{"compound": "BaGa2SiIn", "space_group": "Fmm2", "method": "HSE06", "remark": "doubtful: it includes the strain energy of another functional's geometry", "energy of mixing from BaGa3In and BaSi3In in the I4mm structure [meV/atom]": -18.16}